DFT results

According to r2SCAN+D3(BJ)-ATM, the hexagonal V₂ScB₆ (101̄0) surface in P6/mmm (9.1 Å film) has a work function of 5.42 eV. According to WC, Se incorporated on the O sublattice (2-fold site) in monoclinic WZnO₄ in P2/c (1 in 16) has a theoretical widest gap in the density of states around EF of 2.357 eV and a theoretical energy of the lowest unoccupied state relative to the highest occupied state of 2.357 eV. According to mBEEF, the monoclinic AuRbBr₄ (001) surface in P2₁/c (13.1 Å film) has a theoretical electronic band gap of 1.89 eV. According to EAM (force field), the tetragonal Ni₂PtCo₃Fe₄ (110) surface in P4mm (8.0 Å film) has a surface formation energy of 1.91 J/m². At the evGW0@r2SCAN level, orthorhombic AgHS in Aem2 shows a theoretical Eg^dir of 3.722 eV. At the PET-OMat-S+D3(BJ) (machine-learned potential) level, the cubic RhNaK₂F₆ (110) surface in Fm3̄m (11.8 Å film) shows a surface formation energy of 0.63 J/m². At the HSE level, NaSrBi in P-62m shows a theoretical electronic band gap of 0.73 eV. At the GGA-PBEsol level, VRh2Ga in P4/mmm shows a near-Fermi-level density of states (DOS, window half-width ≈ 0.2 eV) of 0.651 states/eV per atom, an average vF of 4.586 10⁵ m/s, a GH of 107.4 GPa, an aggregate Young's modulus Y (VRH) of 279.6 GPa, an elastic stiffness coefficient c11 of 413.3 GPa and an elastic stiffness coefficient c12 of 111.7 GPa. According to r2SCAN+SOC, the tetragonal Ag₈As (100) surface in I4/mmm (8.7 Å film) (remark: doubtful: it includes the strain energy of another functional's geometry) has a surface formation energy of 0.97 J/m². According to rev-vdW-DF2, a neutral Se vacancy (next to 1 Cd, 2 Hg and 1 Zn) in CdHgZn2Se4 in Pm (32-atom cell, from the pure elements) (remark: doubtful: it includes the strain energy of another functional's geometry) has a formation energy E_f of 0.74 eV. At the r²SCAN level, S incorporated on the As sublattice in triclinic SnCdGePAs in P1 (1 in 7) shows an energy of substitution of -0.32 eV. According to MACE-MPA-0 (machine-learned potential), CuAgAs2O4 in P1 has a formation energy from the elements of -0.90 eV per atom. At the HSE level, the monoclinic CoZrScSi₂ (001) surface in C2/m (8.2 Å film) (remark: doubtful: it includes the strain energy of another functional's geometry) shows a surface formation energy of 2.23 J/m². At the PET-OMat-S (machine-learned potential) level, Sc substituting for Hf in CaHf2Ir2 in I4/mmm (1 in 10) shows an energy of substitution of 0.08 eV. At the GGA-PBEsol level, the tetragonal FeLaSi₃ (100) surface in I4mm (4.1 Å film) shows a near-Fermi-level density of states (DOS, window half-width ≈ 0.2 eV) of 0.842 states/eV per atom, a spin polarization near EF of -28.71 % and a largest local spin magnetic moment μ_spin of 1.760 Bohr magnetons. According to HSE, monoclinic Al₂InPAs₂ in C2/m has a theoretical electronic band gap of 0.00 eV.